Simulation summary

Q: What does PET-OMat-S (machine-learned potential) give for InAuPdSn (F-43m) (remark: without LO-TO splitting)?
A: The highest phonon wavenumber at q = 0 (without LO–TO splitting) is 121 cm^-1.

Q: What does PET-MAD-S 1.6 (machine-learned potential) give for HgZn5SeTe5 (P3m1) (remark: without LO-TO splitting)?
A: The highest phonon wavenumber at q = 0 (without LO–TO splitting) is 216 cm^-1.